{"compound": "AlMe2Cl adsorbed on bare Ge(100), with buckled dimers (p(2×2))", "system": "coverage 0.78 per nm², reacted: split into AlCH3Cl (on Ge) and CH3 (on Ge), 1 Al-C bond opened", "method": "rev-vdW-DF2//r2SCAN+rVV10", "remark": "the same calculation in r2SCAN+rVV10 missed its lab check; counts from the monomer, though the vapour can be largely dimers; other products may be lower", "adsorption energy with surface reaction, referenced to the gas-phase molecule (exothermic negative) [eV]": -1.53}
{"compound": "SiCl2 on Si(100)-(2×1) with each dimer atom capped by a single Cl", "system": "coverage 0.85 per nm², reacted: SiCl3 (with Cl from the surface, on Si)", "method": "r2SCAN+rVV10", "remark": "not checked against measurements; other products may be lower", "adsorption energy with surface reaction, referenced to the gas-phase molecule (exothermic negative) [eV]": -1.68}
{"compound": "atomic O adsorbed on α-cristobalite SiO2(101) with 4.9 OCH3 per nm²", "system": "coverage 0.61 per nm², reacted: OH (with H from the surface, on C)", "method": "RPBE-D3//r2SCAN+rVV10", "remark": "not checked against measurements", "adsorption energy with surface reaction, referenced to the gas-phase molecule (exothermic negative) [eV]": -4.73, "reactive adsorption energy (against half a free O2 molecule) [eV]": -1.83}